Computed values

Task: estimate the HSEsol result for the (001) surface of triclinic Mo2RuTe4 (No. 2) (14.1 Å thick).
Answer: theoretical band gap 0.5 eV

Q: What does r2SCAN give for monoclinic Zr5Ni2 (No. 15)?
A: The DOS within ~0.4 eV of EF is 1.072 states/eV per atom.

Q: What does LDA give for the (100) surface of orthorhombic Ga3N2P (No. 44) (5.1 Å thick)?
A: The theoretical minimum direct energy gap is 1.359 eV.

Task: estimate the PBEsol result for a substitutional W impurity at the Ni site in hexagonal Ni3In (No. 194) (1/18 substitution).
Answer: cell parameter a 5.309 Å, c-axis length 4.208 Å, average bond length at the dopant site (12 nearest neighbors) 2.630 Å and volumetric strain based on volume per atom 2.251 %

Q: What does r2SCAN give for a substitutional S impurity at the O site (3-fold site) in orthorhombic Zr3GeO8 (No. 42) (1/16 substitution)?
A: The substitutional energy is 5.0 eV.

Q: What does r2SCAN give for monoclinic Ba2LaTi3O9 (No. 10)?
A: The DOS within ~0.4 eV of EF is 0.232 states/eV per atom.

Q: What does vdW-DF3-opt2 give for the (001) surface of tetragonal Mg2La2Sb2N (No. 139) (8.0 Å thick)?
A: The DOS within ~0.2 eV of EF is 0.425 states/eV per atom.

Task: estimate the r2SCAN+D3(BJ)-ATM result for a substitutional S impurity at the O site (site 1 of 4) in monoclinic Ba2MgO3 (No. 15) (1/12 substitution).
Answer: substitutional energy 2.3 eV

Task: estimate the HSE12s result for the (010) surface of MgHg2SSe2 (Cmc21) (7.3 Å film).
Answer: ionization potential 6.3 eV

Task: estimate the PBEsol result for a neutral Sc vacancy (site 3 of 3) in rhombohedral Sc5N4 (No. 166) (36-atom cell, N-rich growth conditions).
Answer: defect formation energy 2.4 eV

Q: What does HSE06 give for a substitutional Pb impurity at the Ga site in tetragonal ordered In0.5Ga0.5As0.5Sb0.5 (No. 115) (12.5% Pb substitution)?
A: The theoretical energy separation between the highest filled and lowest empty states is 0.000 eV.

Q: What does r2SCAN give for Sc2Se (Pnma)?
A: The E_form is -1.2 eV per atom.